Simulation summary

DFT-r2SCAN gives hexagonal CrAs [P6$_3$/mmc] a magnetic moment of 0.0 μB per atom. Measurements on CrAs (zincblende, F-43m) find a saturation moment per atom of 1.5 μB (film, 300 K, epitaxial on GaAs(001), field in plane, SQUID magnetometry).
r2SCAN+U predicts that Ni2Mo3O8 [P63mc] has a magnetic moment of 0.3 μB per atom.
r2SCAN+U predicts that trigonal CrGaCu$_2$O$_4$ [P$\bar{3}$m1] has a magnetic moment of 0.0 μB per atom.
DFT-r2SCAN gives SrCr2As2 [I4/mmm] a magnetic moment of 0.0 μB per atom.